Calculated properties

## Pb3ZnS4 (space group P-43m)
DFT-PBEsol results
formation energy: -0.4 eV per atom